| Compound | Space group | System | Functional | Remark | Result |
|---|---|---|---|---|---|
| AlAs3Ga3P | P3m1 | S substituting for P, sublattice concentration 1/4 | r²SCAN | doubtful | total spin moment m_s of the cell 0.443 μB; highest spin moment of any atom 0.038 μB |
| Ga3SSe2 | P3m1 | P substituting for S (site 2 of 2), sublattice concentration 1/6 | vdW-DF2 | doubtful | total spin moment m_s of the cell 0.250 μB; highest spin moment of any atom 0.049 μB |
| Li2NiO3 | C2/m | Cu substituting for Ni, sublattice concentration 1/8 | GGA-PBEsol | - | total spin moment m_s of the cell 1 μB; highest spin moment of any atom 0.399 μB |
| molybdenum trioxide-II | - | Si substituting for O (site 3 of 3), sublattice concentration 1/24 | rVV10 | doubtful | total spin moment m_s of the cell 0.444 μB; highest spin moment of any atom 0.053 μB |
| ordered Hf0.5Ti0.5F3 | Fm-3m | O substituting for F, 16.7% O-doped | HSE12s | - | total spin moment m_s of the cell 1 μB; highest spin moment of any atom 0.746 μB |
| BrCl2MnRb | I4/mcm | neutral missing Cl atom, supercell of 30 atoms | r²SCAN | doubtful | total spin moment m_s of the cell 0.020 μB; highest spin moment of any atom 4.350 μB |
| Cu5O13Sc5 | P1 | Y substituting for Sc (site 3 of 5), 20% Y-doped | GGA-PBEsol | - | total spin moment m_s of the cell 0.000 μB; highest spin moment of any atom 0.330 μB |
| demicheleite-(Cl) (bismuth sulfochloride) | - | Ge substituting for Bi, sublattice concentration 1/8 | r²SCAN | - | total spin moment m_s of the cell 1 μB; highest spin moment of any atom 0.282 μB |
| wolframite-type ScTaO4 | P2/c | Hf substituting for Ta, 1 in 4 | LDA | - | total spin moment m_s of the cell 0.982 μB; highest spin moment of any atom 0.134 μB |
| CdCo2F6 | P-31m | Al substituting for Co, sublattice concentration 1/6 | GGA-PBEsol | doubtful: it relaxed to a cell whose proportions differ from the given one's by over 8% | total spin moment m_s of the cell 14 μB; highest spin moment of any atom 2.508 μB |
| C2MnY | P63/mmc | P substituting for C, sublattice concentration 1/16 | HSE | doubtful | total spin moment m_s of the cell 26.5 μB |
| vacancy-ordered double perovskite cesium tellurium bromide | - | neutral missing Br atom, supercell of 36 atoms | r²SCAN | - | total spin moment m_s of the cell 1 μB; highest spin moment of any atom 0.378 μB |
| akimotoite (magnesium metasilicate) | - | C substituting for O, sublattice concentration 1/42 | TASK | - | total spin moment m_s of the cell 1.997 μB; highest spin moment of any atom 0.836 μB |
| Ga3Al4As7 | Cm | neutral Al vacancy (site 1 of 4), 28-atom cell | GGA-PBEsol | doubtful | total spin moment m_s of the cell 0.261 μB; highest spin moment of any atom 0.049 μB |
| rock-salt cadmium sulfide | Fm-3m | Er substituting for Cd, sublattice concentration 1/16 | GGA-PBEsol | doubtful | total spin moment m_s of the cell 2.332 μB; highest spin moment of any atom 2.479 μB |
| H2ILiSe | Pmma | neutral Li interstitial, supercell of 40 atoms | PBEsol+D3(BJ) | - | total spin moment m_s of the cell 1 μB; highest spin moment of any atom 0.161 μB |
| NaP2S6Y | P-1 | neutral P antisite on the S site (site 5 of 6), supercell of 40 atoms | r²SCAN | - | total spin moment m_s of the cell 1 μB; highest spin moment of any atom 0.343 μB |
| O4Ra2Zr | I4/mmm | neutral missing Ra atom, supercell of 35 atoms | GGA-PBEsol | - | total spin moment m_s of the cell 1.998 μB; highest spin moment of any atom 0.208 μB |
| F2FeO2Sb | C2/c | As substituting for O, sublattice concentration 1/12 | GGA-PBEsol | doubtful: the moment doesn't fit the electron count, so bands are partly filled on this k-mesh | total spin moment m_s of the cell 0.634 μB; highest spin moment of any atom 3.758 μB |
| 2H-molybdenum ditelluride | P63/mmc | Sc substituting for Mo, sublattice concentration 1/8 | LDA | doubtful: the moment doesn't fit the electron count, so bands are partly filled on this k-mesh | total spin moment m_s of the cell 0.526 μB; highest spin moment of any atom 0.121 μB |
| tungsten diselenide (WSe2) | P-6m2 | neutral missing W atom (site 2 of 3), supercell of 36 atoms | r²SCAN | doubtful: the moment doesn't fit the electron count, so bands are partly filled on this k-mesh | total spin moment m_s of the cell 0.615 μB; highest spin moment of any atom 0.085 μB |
| O8Ta2Zn3 | C2/c | Co substituting for Zn (site 1 of 2), sublattice concentration 1/6 | r²SCAN | - | total spin moment m_s of the cell 3.001 μB; highest spin moment of any atom 2.632 μB |
| B6CLi | Amm2 | Mg substituting for Li, sublattice concentration 1/8 | GGA-PBEsol | doubtful | total spin moment m_s of the cell 0.250 μB; highest spin moment of any atom 0.016 μB |
| C4HfSiTi2 | P3m1 | In substituting for Ti (site 1 of 2), sublattice concentration 1/8 | TM | doubtful: the moment doesn't fit the electron count, so bands are partly filled on this k-mesh | total spin moment m_s of the cell 0.708 μB; highest spin moment of any atom 0.067 μB |